Simulation summary

the gas-phase abstraction Ru(cymene)(tmm) + H → Ru(cyclo[C(CH(CH2)(CH3))CHCHC(CH3)CHCH])(tmm) + H2, cymene: p-cymene, tmm: trimethylenemethane
functional: r2SCAN-D4//ωB97X-D3(BJ)
remark: the same calculation in ωB97M-V missed its lab check on transition metals' reaction enthalpies
ΔHr(T = 298 K): -26.6 kJ/mol

clean Mo(110), Hf atom (bonded to 4 Cl, and to 4 Mo of the surface) of intact adsorbed HfCl4, adsorbate coverage of 0.89 per nm²
functional: r2SCAN+rVV10
Hf-Cl bond length (min): 2.47 Å
max. Hf-Cl bond distance: 2.69 Å
d_min(Hf_ads–Mo_surf): 2.73 Å
max. Hf-Mo bond length (adsorbate-substrate): 3.10 Å
z − z(top heavy atom of the adsorbate-free surface): 2.3 Å